MgTiAg4 (Cmmm) (+0.75% uniaxial strain along [100]) was studied in DFT (r2SCAN), where its mean density of states in a window of roughly ±0.2 eV centred on EF equals 0.449 states/eV per atom, its E_strained − E_unstrained equals 0.537 meV/atom and its uniaxial normal stress (compression negative) equals 1.186 GPa. Within HSE06+D3(BJ), Te3Se4 (C2/m) (remark: doubtful: it includes the strain energy of another functional's geometry) is found to have an E_form of 0.13 eV per atom. Au2Ag2Ga (P4/mbm) (-3% uniaxial strain along [110]) was studied in MACE-MPA-0 (machine-learned potential), where its atomic volume equals 19.2 Å^3/atom. Ti2MoCo6Al3 (P4/mmm) was studied in mBEEF, where its mean density of states in a window of roughly ±0.4 eV centred on EF equals 0.446 states/eV per atom, its spin polarization near the Fermi level equals 27.42 % and its maximum local spin moment equals 1.331 μ_B. Within hybrid DFT (HSE06), fergusonite gadolinium orthoniobate (+2% biaxial strain in the (001) plane) is found to have a magnetization M of 1.17 Bohr magnetons per atom. Within DFT (r2SCAN), Au6InSb (Pmm2) (-3% uniaxial strain along [100]) is found to have an atomic volume of 18.9 Å^3/atom. Within SevenNet-l3i5 (machine-learned potential), FeIr2Rh (I-4m2) is found to have a second-order elastic constant C44 of 157.2 GPa and an isotropic Poisson ratio (VRH) of 0.328. Within rVV10, C3H20N4O10 (Fmm2) (at 3 GPa) is found to have a computed Eg (direct) of 4.879 eV. Sc2MnRh3 (Cmmm) was studied in PET-OMat-S (machine-learned potential), where its Hill-averaged shear modulus GH equals 62.37 GPa, its Hill-averaged Young's modulus equals 162.7 GPa, its isotropic Poisson ratio (VRH) equals 0.304, its longitudinal sound velocity vl (polycrystalline) equals 5.301 km s⁻¹, its S-wave velocity of the polycrystalline material equals 2.810 km s⁻¹ and its θD from the mean sound velocity equals 371.9 K. In2ZnSiO4 (C2/m) (+1.5% biaxial strain in the (001) plane) was studied in DFT (PBEsol), where its reflectance at 589 nm equals 40.83 %, its refractive index at 589 nm equals 2.976, its Im(ñ) at 589 nm equals 2.076, its refractive index at 193 nm equals 1.558 and its Im(ñ) at 193 nm equals 0.962. Pb2MgSeTe2 (I4/mmm) was studied in PET-OMat-S (machine-learned potential), where its E_form equals -0.56 eV per atom. Within SCC-DFTB+LJ (tight binding), C28H16S2 (P2_1/c) (at 3 GPa) is found to have a computed band gap Eg of 1.97 eV. LiMnIrO6 (P-31m) was studied in vdW-DF2, where its magnetization M equals 0.21 Bohr magnetons per atom. PbRu2S6 (P-31m) (at 2 GPa) was studied in DFT (r2SCAN), where its dilatation ΔV/V equals -2.018 %. Within DFT (PBEsol), Ti3Co4Ag (R-3m) is found to have a second-order elastic constant C33 of 287.8 GPa, a second-order elastic constant C44 of 41.22 GPa, an isotropic Poisson ratio (VRH) of 0.389, a longitudinal sound velocity vl (polycrystalline) of 5.675 km s⁻¹, a S-wave velocity of the polycrystalline material of 2.418 km s⁻¹ and a θD from the mean sound velocity of 349.6 K. Na2ScAsSe2S2 (P2/m) was studied in hybrid DFT (HSE06), where its atomic volume equals 21.6 Å^3/atom.